{"formula": "Fe5Co3", "sg": "I4/mmm", "case": "(100) surface, 9.9 Å film", "xc": "HSE06", "work function Φ [eV]": 4.67}
{"formula": "Sr2Pd4P3(100)", "sg": "I-4m2", "case": "4.2 Å thick film", "xc": "r2SCAN+rVV10", "work function Φ [eV]": 3.87}